Relaxed structures from a DFT study of these cases, among others:
- the reaction 1/2 Br2(g) → Br(surface) on initially bare Al(110), after adsorbing 1.1 Br per nm²
- the reaction Br(g) → Br(surface) on initially bare Al(110), after adsorbing 1.1 Br per nm²
- the reaction HBr(g) → Br(surface) + 1/2 H2(g) on initially bare Al(110), after adsorbing 1.1 Br per nm²
- the removal of one surface atom as AlBr(g) on initially bare Al(110), after adsorbing 1.1 Br per nm²
- the removal of one surface atom as Al(g) on bare Al(110)
- the reaction 1/2 Br2(g) → Br(surface) on initially bare Al(110), after adsorbing 2.2 Br per nm²
- the reaction Br(g) → Br(surface) on initially bare Al(110), after adsorbing 2.2 Br per nm²
- the reaction HBr(g) → Br(surface) + 1/2 H2(g) on initially bare Al(110), after adsorbing 2.2 Br per nm²

They can include metastable forms and reference structures, such as a clean host or a free molecule. Learned potentials proposed many of the starting structures, and made any amorphous part.

The starting surface (Al64), relaxed in r2SCAN+rVV10 with the first 24 atoms held:
64
Lattice="11.281 0 0 0 7.9769 0 0 0 29" pbc="T T F"
Al 1.41 1.994 2
Al 4.23 1.994 2
Al 7.051 1.994 2
Al 9.871 1.994 2
Al 1.41 5.983 2
Al 4.23 5.983 2
Al 7.051 5.983 2
Al 9.871 5.983 2
Al 0 0 3.41
Al 2.82 0 3.41
Al 5.641 0 3.41
Al 8.461 0 3.41
Al 0 3.988 3.41
Al 2.82 3.988 3.41
Al 5.641 3.988 3.41
Al 8.461 3.988 3.41
Al 1.41 1.994 4.82
Al 4.23 1.994 4.82
Al 7.051 1.994 4.82
Al 9.871 1.994 4.82
Al 1.41 5.983 4.82
Al 4.23 5.983 4.82
Al 7.051 5.983 4.82
Al 9.871 5.983 4.82
Al 0 -0.001 6.229
Al 2.82 -0.001 6.229
Al 5.64 0 6.229
Al 2.821 3.988 6.229
Al 5.641 3.989 6.229
Al 8.461 3.989 6.23
Al 11.28 3.989 6.229
Al 8.461 7.975 6.229
Al 1.411 1.994 7.643
Al 4.23 1.994 7.642
Al 7.051 1.994 7.643
Al 9.87 1.994 7.643
Al 1.409 5.983 7.642
Al 4.23 5.982 7.642
Al 7.052 5.982 7.643
Al 9.871 5.983 7.643
Al 0 0 9.035
Al 8.461 -0.001 9.037
Al 0 3.988 9.036
Al 2.82 3.988 9.035
Al 5.642 3.988 9.035
Al 8.46 3.987 9.036
Al 2.82 7.976 9.034
Al 5.641 7.976 9.036
Al 1.409 1.994 10.492
Al 4.229 1.993 10.489
Al 7.049 1.994 10.493
Al 9.87 1.994 10.493
Al 1.412 5.982 10.491
Al 4.231 5.982 10.492
Al 7.051 5.982 10.495
Al 9.871 5.983 10.494
Al 0.002 0 11.814
Al 2.821 -0.001 11.813
Al 5.639 0.001 11.815
Al 8.46 0 11.814
Al 0.001 3.989 11.813
Al 2.82 3.987 11.813
Al 5.638 3.986 11.813
Al 8.461 3.988 11.813

The surface at one coverage (Al64Br), relaxed in r2SCAN+rVV10 with the first 24 atoms held:
65
Lattice="11.281 0 0 0 7.9769 0 0 0 29" pbc="T T F"
Al 1.41 1.994 2
Al 4.23 1.994 2
Al 7.051 1.994 2
Al 9.871 1.994 2
Al 1.41 5.983 2
Al 4.23 5.983 2
Al 7.051 5.983 2
Al 9.871 5.983 2
Al 0 0 3.41
Al 2.82 0 3.41
Al 5.641 0 3.41
Al 8.461 0 3.41
Al 0 3.988 3.41
Al 2.82 3.988 3.41
Al 5.641 3.988 3.41
Al 8.461 3.988 3.41
Al 1.41 1.994 4.82
Al 4.23 1.994 4.82
Al 7.051 1.994 4.82
Al 9.871 1.994 4.82
Al 1.41 5.983 4.82
Al 4.23 5.983 4.82
Al 7.051 5.983 4.82
Al 9.871 5.983 4.82
Al 0 0 6.242
Al 2.814 0 6.224
Al 5.641 0 6.217
Al 8.467 0 6.224
Al 0 3.989 6.231
Al 2.818 3.989 6.226
Al 5.641 3.989 6.222
Al 8.463 3.989 6.226
Al 1.406 2.004 7.646
Al 4.228 1.997 7.629
Al 7.053 1.997 7.629
Al 9.875 2.004 7.646
Al 1.406 5.973 7.646
Al 4.228 5.98 7.629
Al 7.053 5.98 7.629
Al 9.875 5.973 7.646
Al 0 0 9.045
Al 2.831 0 9.014
Al 5.641 0 9.007
Al 8.45 0 9.014
Al 2.809 3.988 9.038
Al 5.641 3.988 9.014
Al 8.472 3.988 9.039
Al 0 3.989 9.06
Al 1.409 1.97 10.533
Al 4.237 2.002 10.46
Al 7.044 2.002 10.46
Al 9.872 1.97 10.533
Al 1.409 6.007 10.534
Al 4.237 5.975 10.461
Al 7.044 5.975 10.461
Al 9.872 6.007 10.534
Al 2.885 0 11.776
Al 5.64 0 11.784
Al 8.396 0 11.776
Al 0 3.988 11.823
Al 2.827 3.988 11.811
Al 5.641 3.988 11.802
Al 8.454 3.988 11.812
Al 0 0 11.95
Br 0.001 0.004 14.266

The surface at one coverage (Al64Br2), relaxed in r2SCAN+rVV10 with the first 24 atoms held:
66
Lattice="11.281 0 0 0 7.9769 0 0 0 29" pbc="T T F"
Al 1.41 1.994 2
Al 4.23 1.994 2
Al 7.051 1.994 2
Al 9.871 1.994 2
Al 1.41 5.983 2
Al 4.23 5.983 2
Al 7.051 5.983 2
Al 9.871 5.983 2
Al 0 0 3.41
Al 2.82 0 3.41
Al 5.641 0 3.41
Al 8.461 0 3.41
Al 0 3.988 3.41
Al 2.82 3.988 3.41
Al 5.641 3.988 3.41
Al 8.461 3.988 3.41
Al 1.41 1.994 4.82
Al 4.23 1.994 4.82
Al 7.051 1.994 4.82
Al 9.871 1.994 4.82
Al 1.41 5.983 4.82
Al 4.23 5.983 4.82
Al 7.051 5.983 4.82
Al 9.871 5.983 4.82
Al 0.001 0 6.213
Al 2.825 0 6.228
Al 5.638 0 6.24
Al 8.454 0 6.217
Al 0.006 3.988 6.217
Al 2.822 3.988 6.24
Al 5.635 3.988 6.227
Al 8.46 3.988 6.213
Al 1.415 1.989 7.637
Al 7.046 2 7.636
Al 9.871 1.994 7.618
Al 1.414 5.987 7.637
Al 7.046 5.976 7.636
Al 9.871 5.983 7.619
Al 4.23 1.993 7.652
Al 4.231 5.982 7.652
Al 5.657 3.99 9.037
Al 8.455 3.989 9.011
Al 11.271 3.99 8.998
Al 0.006 7.975 9.012
Al 2.804 7.971 9.037
Al 8.472 7.976 8.999
Al 2.838 3.991 9.055
Al 5.626 7.974 9.054
Al 9.871 1.996 10.429
Al 9.874 5.983 10.434
Al 1.403 2.023 10.496
Al 7.062 1.967 10.502
Al 1.404 5.949 10.514
Al 7.061 6.009 10.505
Al 4.234 1.984 10.562
Al 4.231 5.985 10.58
Al 2.762 0.001 11.791
Al 8.535 0.001 11.769
Al 11.278 0.007 11.787
Al 5.702 3.984 11.788
Al 8.466 3.987 11.789
Al 11.213 3.985 11.768
Al 5.677 0.001 11.948
Al 2.809 3.974 11.945
Br 2.846 3.877 14.248
Br 5.564 0.033 14.251

The surface at one coverage (Al64Br4), relaxed in r2SCAN+rVV10 with the first 24 atoms held:
68
Lattice="11.281 0 0 0 7.9769 0 0 0 29" pbc="T T F"
Al 1.41 1.994 2
Al 4.23 1.994 2
Al 7.051 1.994 2
Al 9.871 1.994 2
Al 1.41 5.983 2
Al 4.23 5.983 2
Al 7.051 5.983 2
Al 9.871 5.983 2
Al 0 0 3.41
Al 2.82 0 3.41
Al 5.641 0 3.41
Al 8.461 0 3.41
Al 0 3.988 3.41
Al 2.82 3.988 3.41
Al 5.641 3.988 3.41
Al 8.461 3.988 3.41
Al 1.41 1.994 4.82
Al 4.23 1.994 4.82
Al 7.051 1.994 4.82
Al 9.871 1.994 4.82
Al 1.41 5.983 4.82
Al 4.23 5.983 4.82
Al 7.051 5.983 4.82
Al 9.871 5.983 4.82
Al 2.835 0 6.214
Al 5.643 0 6.214
Al 8.45 0 6.227
Al 11.274 0 6.209
Al 0.007 3.988 6.208
Al 2.831 3.988 6.226
Al 5.638 3.988 6.214
Al 8.446 3.988 6.214
Al 1.419 1.993 7.617
Al 4.239 1.999 7.633
Al 7.042 1.989 7.634
Al 9.861 1.995 7.617
Al 1.419 5.983 7.617
Al 4.239 5.978 7.633
Al 7.042 5.987 7.634
Al 9.862 5.982 7.617
Al 0.008 0 8.974
Al 2.84 0 8.997
Al 5.606 0 9.027
Al 8.46 0 9.027
Al 2.821 3.988 9.027
Al 5.675 3.988 9.027
Al 8.441 3.988 8.998
Al 11.273 3.988 8.974
Al 1.422 2.001 10.482
Al 4.225 2.026 10.502
Al 7.056 1.961 10.504
Al 9.859 1.986 10.482
Al 1.422 5.975 10.483
Al 4.224 5.95 10.502
Al 7.056 6.015 10.504
Al 9.859 5.99 10.482
Al 2.879 0 11.813
Al 5.593 -0.001 11.782
Al 11.271 0 11.758
Al 0.011 3.988 11.758
Al 5.687 3.988 11.781
Al 8.401 3.988 11.813
Al 8.45 -0.001 11.909
Al 2.834 3.988 11.907
Br 1.387 0 13.846
Br 9.887 3.984 13.846
Br 2.666 3.985 14.216
Br 8.604 7.97 14.219

The surface at one coverage (Al64Br6), relaxed in r2SCAN+rVV10 with the first 24 atoms held:
70
Lattice="11.281 0 0 0 7.9769 0 0 0 29" pbc="T T F"
Al 1.41 1.994 2
Al 4.23 1.994 2
Al 7.051 1.994 2
Al 9.871 1.994 2
Al 1.41 5.983 2
Al 4.23 5.983 2
Al 7.051 5.983 2
Al 9.871 5.983 2
Al 0 0 3.41
Al 2.82 0 3.41
Al 5.641 0 3.41
Al 8.461 0 3.41
Al 0 3.988 3.41
Al 2.82 3.988 3.41
Al 5.641 3.988 3.41
Al 8.461 3.988 3.41
Al 1.41 1.994 4.82
Al 4.23 1.994 4.82
Al 7.051 1.994 4.82
Al 9.871 1.994 4.82
Al 1.41 5.983 4.82
Al 4.23 5.983 4.82
Al 7.051 5.983 4.82
Al 9.871 5.983 4.82
Al 0 0 6.212
Al 2.813 0 6.203
Al 5.641 0 6.209
Al 8.468 0 6.203
Al 0 3.989 6.209
Al 2.828 3.989 6.203
Al 5.641 3.989 6.212
Al 8.453 3.989 6.203
Al 1.407 1.987 7.613
Al 4.234 2.002 7.613
Al 7.048 2.002 7.613
Al 9.874 1.987 7.613
Al 1.407 5.99 7.613
Al 4.234 5.975 7.613
Al 7.048 5.975 7.613
Al 9.874 5.99 7.613
Al 0 0 9.022
Al 2.835 0 8.971
Al 5.641 0 8.986
Al 8.446 0 8.971
Al 0 3.988 8.986
Al 2.805 3.988 8.971
Al 5.641 3.988 9.022
Al 8.476 3.988 8.971
Al 1.391 2.005 10.485
Al 4.25 1.983 10.485
Al 7.032 1.983 10.485
Al 9.89 2.005 10.485
Al 1.391 5.972 10.485
Al 4.25 5.993 10.485
Al 7.032 5.994 10.486
Al 9.89 5.972 10.485
Al 2.765 0 11.726
Al 8.517 0 11.727
Al 2.876 3.988 11.726
Al 8.406 3.988 11.726
Al 0.001 0 11.872
Al 5.641 0 11.941
Al 0.001 3.988 11.941
Al 5.641 3.988 11.872
Br 1.784 3.993 13.876
Br 9.5 3.994 13.875
Br 3.861 7.975 13.875
Br 7.425 7.975 13.877
Br 0.009 0.005 14.191
Br 5.649 3.997 14.191

The surface at one coverage (Al64Br8), relaxed in r2SCAN+rVV10 with the first 24 atoms held:
72
Lattice="11.281 0 0 0 7.9769 0 0 0 29" pbc="T T F"
Al 1.41 1.994 2
Al 4.23 1.994 2
Al 7.051 1.994 2
Al 9.871 1.994 2
Al 1.41 5.983 2
Al 4.23 5.983 2
Al 7.051 5.983 2
Al 9.871 5.983 2
Al 0 0 3.41
Al 2.82 0 3.41
Al 5.641 0 3.41
Al 8.461 0 3.41
Al 0 3.988 3.41
Al 2.82 3.988 3.41
Al 5.641 3.988 3.41
Al 8.461 3.988 3.41
Al 1.41 1.994 4.82
Al 4.23 1.994 4.82
Al 7.051 1.994 4.82
Al 9.871 1.994 4.82
Al 1.41 5.983 4.82
Al 4.23 5.983 4.82
Al 7.051 5.983 4.82
Al 9.871 5.983 4.82
Al 0.006 0.001 6.229
Al 2.812 0 6.186
Al 5.633 0.001 6.225
Al 8.475 0.001 6.201
Al 2.819 3.988 6.235
Al 5.644 3.989 6.193
Al 8.466 3.989 6.212
Al 11.278 3.988 6.199
Al 1.406 2.005 7.626
Al 4.224 2.009 7.622
Al 7.051 2.005 7.603
Al 9.882 2.004 7.617
Al 1.407 5.973 7.623
Al 4.226 5.969 7.622
Al 7.051 5.974 7.604
Al 9.882 5.975 7.617
Al 2.831 0.001 8.941
Al 5.634 0.002 9.001
Al 8.451 0.001 8.952
Al 11.269 -0.001 9.021
Al 0.034 3.991 9.019
Al 5.631 3.989 8.981
Al 8.466 3.989 9.011
Al 2.814 3.991 9.127
Al 1.414 1.974 10.467
Al 4.229 1.99 10.476
Al 7.035 1.979 10.467
Al 9.857 1.996 10.507
Al 1.417 6.009 10.468
Al 4.23 5.995 10.479
Al 7.038 6 10.464
Al 9.857 5.985 10.511
Al 8.503 0.004 11.726
Al 5.663 3.991 11.743
Al 2.772 0.004 11.761
Al 8.415 3.988 11.825
Al 11.215 3.992 11.789
Al 0.009 0.002 11.875
Al 5.595 0.004 11.93
Br 1.045 3.996 13.786
Br 7.337 7.959 13.832
Br 3.793 0.025 13.925
Br 4.79 4.029 14.06
Br 11.134 0.009 14.174
Br 8.588 3.969 14.421
Al 6.569 3.986 15.708
Br 6.362 2.047 16.822
Br 6.427 5.912 16.854

The surface at one coverage (Al64Br8), relaxed in r2SCAN+rVV10 with the first 24 atoms held:
72
Lattice="11.281 0 0 0 7.9769 0 0 0 29" pbc="T T F"
Al 1.41 1.994 2
Al 4.23 1.994 2
Al 7.051 1.994 2
Al 9.871 1.994 2
Al 1.41 5.983 2
Al 4.23 5.983 2
Al 7.051 5.983 2
Al 9.871 5.983 2
Al 0 0 3.41
Al 2.82 0 3.41
Al 5.641 0 3.41
Al 8.461 0 3.41
Al 0 3.988 3.41
Al 2.82 3.988 3.41
Al 5.641 3.988 3.41
Al 8.461 3.988 3.41
Al 1.41 1.994 4.82
Al 4.23 1.994 4.82
Al 7.051 1.994 4.82
Al 9.871 1.994 4.82
Al 1.41 5.983 4.82
Al 4.23 5.983 4.82
Al 7.051 5.983 4.82
Al 9.871 5.983 4.82
Al 5.653 0 6.231
Al 8.46 0 6.205
Al 11.277 0.001 6.196
Al 2.817 3.987 6.197
Al 5.649 3.989 6.206
Al 8.461 3.988 6.221
Al 11.275 3.986 6.215
Al 2.812 7.976 6.202
Al 1.399 1.99 7.614
Al 4.231 1.974 7.606
Al 7.072 2.002 7.639
Al 9.864 2.009 7.63
Al 1.399 5.982 7.613
Al 4.231 5.999 7.604
Al 7.074 5.972 7.643
Al 9.862 5.96 7.615
Al 0.004 0.002 8.956
Al 2.806 -0.001 8.984
Al 8.478 0.002 9.002
Al 2.794 3.988 8.962
Al 5.675 3.982 8.989
Al 5.642 7.972 9.006
Al 11.254 3.984 9.103
Al 8.482 3.978 9.163
Al 1.403 1.998 10.433
Al 1.387 5.984 10.436
Al 7.056 1.941 10.504
Al 4.236 1.98 10.47
Al 4.232 5.985 10.457
Al 7.058 6.007 10.495
Al 9.907 6.021 10.459
Al 9.898 1.99 10.551
Al 2.806 7.968 11.685
Al 0.07 0.011 11.83
Al 2.837 3.988 11.756
Al 5.612 3.983 11.754
Al 8.527 7.944 11.86
Al 5.581 7.956 11.858
Br 9.966 3.609 13.094
Br 6.16 3.923 13.959
Br 2.314 4.155 13.977
Al 7.966 7.68 14.38
Br 5.529 7.809 14.363
Br 0.3 0.444 14.47
Al 10.451 2.449 15.036
Br 8.328 1.678 15.829
Br 8.645 6.019 15.765
Br 0.104 3.472 16.792

The surface at one coverage (Al64Br12), relaxed in r2SCAN+rVV10 with the first 24 atoms held:
76
Lattice="11.281 0 0 0 7.9769 0 0 0 29" pbc="T T F"
Al 1.41 1.994 2
Al 4.23 1.994 2
Al 7.051 1.994 2
Al 9.871 1.994 2
Al 1.41 5.983 2
Al 4.23 5.983 2
Al 7.051 5.983 2
Al 9.871 5.983 2
Al 0 0 3.41
Al 2.82 0 3.41
Al 5.641 0 3.41
Al 8.461 0 3.41
Al 0 3.988 3.41
Al 2.82 3.988 3.41
Al 5.641 3.988 3.41
Al 8.461 3.988 3.41
Al 1.41 1.994 4.82
Al 4.23 1.994 4.82
Al 7.051 1.994 4.82
Al 9.871 1.994 4.82
Al 1.41 5.983 4.82
Al 4.23 5.983 4.82
Al 7.051 5.983 4.82
Al 9.871 5.983 4.82
Al 0 0 6.199
Al 2.804 0.002 6.207
Al 5.645 0.001 6.249
Al 8.462 0.001 6.182
Al 0.002 3.988 6.22
Al 2.817 3.992 6.212
Al 5.635 3.988 6.173
Al 8.466 3.99 6.225
Al 1.403 2.005 7.623
Al 4.221 1.977 7.618
Al 7.058 1.996 7.611
Al 9.873 2.006 7.61
Al 1.404 5.974 7.627
Al 4.224 6.007 7.614
Al 7.06 5.993 7.615
Al 9.872 5.975 7.609
Al 5.623 3.993 8.91
Al 8.432 0.014 8.961
Al 2.852 3.985 9.015
Al 0.005 7.972 8.982
Al 2.788 7.974 9.015
Al 5.662 0.009 9.114
Al 8.505 4.004 9.081
Al 11.265 3.993 9.107
Al 9.887 2.007 10.444
Al 7.05 2.063 10.413
Al 7.065 5.953 10.407
Al 1.414 2.039 10.533
Al 4.238 6.027 10.505
Al 9.894 5.973 10.478
Al 4.251 1.909 10.55
Al 1.407 5.906 10.568
Al 5.633 4.005 11.72
Al 8.548 7.974 11.696
Al 0.006 0.023 11.788
Al 2.926 3.954 11.835
Al 2.745 7.946 11.824
Br 7.169 0.424 13.478
Br 10.19 4.605 13.541
Br 6.361 4.45 14.055
Br 10.989 0.575 14.348
Br 3.277 7.411 14.297
Br 2.735 3.408 14.355
Al 4.755 3.656 15.674
Al 1.407 7.732 15.734
Al 9.814 4.91 15.82
Br 5.488 1.684 16.445
Br 8.454 6.594 16.437
Br 0.793 5.613 16.613
Br 9.495 2.944 16.866
Br 4.468 5.321 17.163
Br 1.825 1.137 17.434

The surface at one coverage (Al64Br16), relaxed in r2SCAN+rVV10 with the first 24 atoms held:
80
Lattice="11.281 0 0 0 7.9769 0 0 0 29" pbc="T T F"
Al 1.41 1.994 2
Al 4.23 1.994 2
Al 7.051 1.994 2
Al 9.871 1.994 2
Al 1.41 5.983 2
Al 4.23 5.983 2
Al 7.051 5.983 2
Al 9.871 5.983 2
Al 0 0 3.41
Al 2.82 0 3.41
Al 5.641 0 3.41
Al 8.461 0 3.41
Al 0 3.988 3.41
Al 2.82 3.988 3.41
Al 5.641 3.988 3.41
Al 8.461 3.988 3.41
Al 1.41 1.994 4.82
Al 4.23 1.994 4.82
Al 7.051 1.994 4.82
Al 9.871 1.994 4.82
Al 1.41 5.983 4.82
Al 4.23 5.983 4.82
Al 7.051 5.983 4.82
Al 9.871 5.983 4.82
Al 0.007 0.001 6.212
Al 8.448 0.003 6.206
Al 0.008 3.991 6.209
Al 2.819 3.995 6.216
Al 5.643 3.995 6.202
Al 8.448 3.989 6.222
Al 2.816 7.976 6.211
Al 5.641 7.971 6.207
Al 1.406 2 7.614
Al 4.237 2 7.584
Al 7.05 1.993 7.599
Al 9.86 1.997 7.581
Al 1.418 5.99 7.624
Al 4.237 5.975 7.612
Al 7.059 5.977 7.628
Al 9.873 5.986 7.563
Al 0.001 0.023 8.995
Al 0.015 3.99 8.986
Al 8.449 3.996 9.03
Al 8.443 7.965 8.992
Al 2.859 0.004 9.067
Al 2.851 3.971 9.113
Al 5.621 4.002 9.085
Al 5.634 7.943 9.089
Al 4.317 1.986 10.394
Al 7.077 2.01 10.373
Al 1.436 6.018 10.445
Al 9.916 6.007 10.42
Al 1.395 1.984 10.47
Al 9.849 2.075 10.534
Al 7.091 5.936 10.492
Al 4.268 5.975 10.496
Al 8.473 0.026 11.769
Al 11.204 0.025 11.784
Al 0.075 4.03 11.786
Al 8.614 4.129 11.977
Br 3.602 1.678 12.589
Br 3.942 5.64 13.137
Br 6.681 3.375 13.457
Br 6.771 7.85 13.581
Br 1.047 7.656 14.015
Br 1.02 3.857 14.08
Br 9.29 5.54 14.26
Br 9.58 1.781 14.536
Al 5.949 1.641 15.181
Al 4.392 5.615 15.558
Br 4.106 0.061 15.721
Br 4.093 3.191 15.706
Al 11.183 0.818 15.834
Al 11.04 5.077 15.892
Br 6.384 5.594 16.657
Br 2.063 5.628 16.822
Br 7.127 1.612 17.092
Br 10.133 7.133 17.099
Br 1.434 1.636 17.243
Br 10.052 3.795 17.479
